Calculated properties

Formula  Symmetry  measured  Method  G [GPa]  E [GPa]
cubic antiperovskite Ca3SnO  -  -  r2SCAN meta-GGA  52  121
monoclinic Ge2 Ni1 Pd1  P2_1/m, monoclinic  -  r2SCAN meta-GGA  56  148
rhombohedral Li12 Rh1 Zn6  R-3, rhombohedral  -  r²SCAN+rVV10  15  38
rhombohedral Ge2 Se3  R-3m, rhombohedral  Ge2 Se3 (amorphous): shear modulus = 8.86 GPa (glass, listed for glass transition range)  r²SCAN+D4  12  33
monoclinic Li4 Ni3 O16 Ti5  P2/m, monoclinic  -  r²SCAN+U  70  178
w-InN  -  -  r2SCAN meta-GGA  57  150
CdIn2SiAs4  I-42m  -  r²SCAN+rVV10  31  80
rhombohedral Ir1 Ni3 Y2  R-3m, rhombohedral  -  GGA-PBEsol  57  153
Ca3SbN  Pm-3m  -  r2SCAN meta-GGA  54  126
trigonal C2 N4 Zr9  P-3c1, trigonal  -  r2SCAN meta-GGA  100  257
rock-salt LuBi  -  -  r²SCAN+rVV10  41  101
RbSnH  P21/m  -  r²SCAN+rVV10  8  21
tetragonal Be1 Ge1 Te4 Tl2  I-42m, tetragonal  -  r²SCAN+rVV10  17  42
monoclinic Ir1 Pr2 Zn1  P2_1/m, monoclinic  -  r2SCAN meta-GGA  14  39
rhombohedral ordered ZnTe0.5Se0.5  R3m, rhombohedral  -  r²SCAN+rVV10  27  70
rhombohedral Cr1 F6 Ga1  R-3, rhombohedral  -  r²SCAN+U  48  105